Calculated properties

Crystal & Case & Functional & Remark & Result \\
\hline
S at the coincidence interface of Rh(111) with Ti(0001) & most stable site, one solute atom per 1.00 nm², matched at 16:13 surface cells, rotated by 13.9°, Ti strained by 1.6% and 1.6% & DFT-r2SCAN & an idealized interface, with no sites tried inside the Ti; a lower, rearranged form isn't counted & smallest S-Rh spacing around the S solute 2.25 angstrom; smallest S-Ti spacing around the S solute 2.28 angstrom; Bader charge of solute S -0.56 e; local magnetic moment of the S solute from Hirshfeld analysis 0.00 μ_B; V$_{Voronoi}$ of the S solute 12.1 Å³ \\
Rh-substituting S at the [001] symmetric tilt Σ5 (310) grain boundary in CsCl-type RhAl & most stable site, one solute atom per 0.84 nm² & DFT-r2SCAN & - & smallest S-Rh spacing around the S solute 2.27 angstrom; smallest S-Al spacing around the S solute 2.30 angstrom; Bader charge of solute S -1.15 e; V$_{Voronoi}$ of the S solute 15.2 Å³ \\